DFT results

tetragonal K2AcNb3O9 [P4/mmm] by r2SCAN -> lowest principal resistivity ρ_min at 300 K (phonon scattering only) 25.91 μΩ cm, electrical resistivity anisotropy ratio (max/min) 4.15, Ziman resistivity ρe-ph at T = 77 K (r²SCAN) 2.63 μΩ cm, r2SCAN relative temperature coefficient of the electron-phonon resistivity, d(ln ρ)/dT, at 300 K 0.451 % per K, r2SCAN Drude scattering time τ at 300 K 13.5 fs, plasma energy ħω_p (r2SCAN) 3.23 eV
TiSnO4 [Cmmm] by r2SCAN (remark: without LO-TO splitting) -> highest optical phonon frequency at Γ 784 cm^-1
cubic perovskite CsYbF3 [Pm-3m] by r²SCAN+rVV10 -> E_f -3.64 eV atom⁻¹
monoclinic Na2UTe2O10 [C2/m] by r2SCAN -> low-frequency dielectric constant 10.2